{"compound": "YB4", "space_group": "P4/mbm", "system": "Mo substituting for Y, 1 in 8", "method": "BEEF-vdW", "remark": "doubtful: it includes the strain energy of another functional's geometry", "substitution energy E_sub [eV]": 4.76}
{"compound": "LaPd2Sb2", "space_group": "#67", "system": "Hf at the La position, sublattice concentration 1/6", "method": "DFT-PBEsol", "substitution energy E_sub [eV]": 3.34}
{"compound": "Pt2Si", "space_group": "P31m", "system": "Zn substituting for Pt (4-fold site), 1 in 18", "method": "optB88-vdW", "remark": "doubtful: it includes the strain energy of another functional's geometry", "substitution energy E_sub [eV]": 0.95}
{"compound": "Ga6P3AsSb2", "space_group": "P3m1", "system": "Sn substituting for Sb (site 2 of 2), 1 in 6", "method": "DFT-PBEsol", "substitution energy E_sub [eV]": 0.46}
{"compound": "SrLaCuTe3", "space_group": "#63", "system": "Zn at the Cu position, sublattice concentration 1/6", "method": "MS-B86bl", "remark": "doubtful: it includes the strain energy of another functional's geometry", "substitution energy E_sub [eV]": 0.45}
{"compound": "Sc10Ga3As3", "space_group": "#189", "system": "Ge at the Ga position, sublattice concentration 1/6", "method": "PET-MAD-S 1.6 (machine-learned potential)", "substitution energy E_sub [eV]": -0.76}
{"compound": "YTaN2", "space_group": "#62", "system": "Ti at the Y position, sublattice concentration 1/8", "method": "DFT-HSE06", "substitution energy E_sub [eV]": 1.76}
{"compound": "CuGe3As4", "space_group": "#31", "system": "P at the As position (site 1 of 3), sublattice concentration 1/16", "method": "DFT-r2SCAN", "substitution energy E_sub [eV]": -0.11}
{"compound": "Ta4Al5", "space_group": "#139", "system": "Pb at the Al position (next to 8 Al and 4 Ta), sublattice concentration 1/15", "method": "DFT-HSE06", "substitution energy E_sub [eV]": 2.35}
{"compound": "Zr2RhPt3Si4", "space_group": "#115", "system": "W at the Zr position, sublattice concentration 1/8", "method": "r2SCAN+SOC", "remark": "doubtful: it includes the strain energy of another functional's geometry", "substitution energy E_sub [eV]": 4.29}
{"compound": "Pd2In", "space_group": "#62", "system": "Au at the Pd position (site 1 of 2), sublattice concentration 1/16", "method": "optPBE-vdW", "remark": "doubtful: it includes the strain energy of another functional's geometry", "substitution energy E_sub [eV]": 0.34}
{"compound": "Ca2Pd9Bi", "space_group": "#123", "system": "Zn at the Pd position (site 1 of 4), sublattice concentration 1/18", "method": "r2SCAN+SOC", "substitution energy E_sub [eV]": -0.08}
{"compound": "Ti2Pd5", "space_group": "#2", "system": "Zr at the Ti position, sublattice concentration 1/8", "method": "DFT-r2SCAN", "substitution energy E_sub [eV]": -0.27}
{"compound": "Ba2As", "space_group": "#139", "system": "Pb at the As position, sublattice concentration 1/10", "method": "DFT-r2SCAN", "substitution energy E_sub [eV]": 1.30}
{"compound": "Cd4Zn4S5Te3", "space_group": "P3m1", "system": "Cl substituting for S (site 5 of 5), 1 in 15", "method": "DFT-r2SCAN", "substitution energy E_sub [eV]": 0.71}
{"compound": "zinc-blende InAs", "system": "Sr at the In position, sublattice concentration 1/16", "method": "WC", "remark": "doubtful: it includes the strain energy of another functional's geometry", "substitution energy E_sub [eV]": 0.03}
{"compound": "CoPt4Ni3Si8", "space_group": "#6", "system": "Zn at the Pt position (site 1 of 4), sublattice concentration 1/8", "method": "r2SCAN+rVV10", "remark": "doubtful: it includes the strain energy of another functional's geometry", "substitution energy E_sub [eV]": 2.45}
{"compound": "Ga2AlN2P", "space_group": "P3m1", "system": "In substituting for Ga (next to 4 N), 1 in 8", "method": "DFT-HSE06", "remark": "doubtful: it includes the strain energy of another functional's geometry", "substitution energy E_sub [eV]": 0.92}
{"compound": "TaW2MoP4", "space_group": "#156", "system": "Zr at the W position (site 1 of 2), sublattice concentration 1/8", "method": "r2SCAN+SOC", "remark": "doubtful: it includes the strain energy of another functional's geometry", "substitution energy E_sub [eV]": -2.04}
{"compound": "ordered CaPtIn1.5Ga0.5", "space_group": "#8", "system": "Ta at the Ca position (next to 3 Ga, 7 In and 3 Pt), sublattice concentration 1/8", "method": "PET-OMAD-S (machine-learned potential)", "substitution energy E_sub [eV]": 2.81}
{"compound": "anti-CdI2-type Ta2C", "system": "Pb at the Ta position, sublattice concentration 1/18", "method": "DFT-HSE06", "substitution energy E_sub [eV]": 5.36}
{"compound": "HfZr2PtAu2Al3", "space_group": "#38", "system": "Ni at the Au position, sublattice concentration 1/8", "method": "DFT-HSE06", "substitution energy E_sub [eV]": 0.35}
{"compound": "CaGeO3 perovskite", "space_group": "#62", "system": "Ga at the Ge position, sublattice concentration 1/8", "method": "PET-MAD-S 1.6 (machine-learned potential)", "substitution energy E_sub [eV]": 0.34}
{"compound": "cubic perovskite BaMoO3", "system": "Si at the Mo position, sublattice concentration 1/8", "method": "r2SCAN+D3(BJ)", "remark": "doubtful", "substitution energy E_sub [eV]": -0.66}